Simulation summary

[DFT-r2SCAN] vanadium solute at the Σ11[1-10](113) symmetrical tilt grain boundary in face-centered cubic rhodium, most stable site, solute coverage of 1 atom per 0.84 nm²: r_min(V–Rh) measured from the solute = 2.44 angstrom, Bader charge of the V solute = 1.29 e, V_Voronoi of the V solute = 13.4 Å3